MS2 run on HfTaSnS6 (space group P3m1, no. 156) (remark: doubtful: it includes the strain energy of another functional's geometry) finished: formation energy = -1.03 eV/atom
PBEsol+DMFT run on NiAlAsSe (space group R3m, no. 160), on the lattice of ZnAlAsSe finished: largest lasting moment of a d shell in the paramagnet = 0.426 μB, largest instantaneous moment of a d shell = 1.102 μB, mass enhancement of the quasiparticles = 1.650